CaF2 (Fm-3m, cubic), CaF2-type, under uniaxial tensile stress along [111] by r2SCAN → length of the most stretched Ca–F bond at 0% tensile strain 2.353 Å, length of the most stretched Ca–F bond at 1% tensile strain 2.372 Å, length of the most stretched Ca–F bond at 2.5% tensile strain 2.400 Å, length of the most stretched Ca–F bond at 5% tensile strain 2.453 Å, length of the most stretched Ca–F bond at 7.5% tensile strain 2.511 Å, length of the most stretched Ca–F bond at 10% tensile strain 2.572 Å